Simulation summary

We ran PET-OMAD-S (machine-learned potential) on tetragonal PbNa [P4/mmm] and found that its bulk modulus is 26 GPa.
When tetragonal NiRuHfSi$_2$ [I-4m2] is calculated with PBEsol, the bulk modulus is 203 GPa.
When tetragonal Pd$_2$CaGe$_2$ [I4/mmm] is calculated with PET-OMAD-S (machine-learned potential), the bulk modulus is 92 GPa.
When NiRuAl2 [P4/mmm] is calculated with LDA, the bulk modulus is 209 GPa.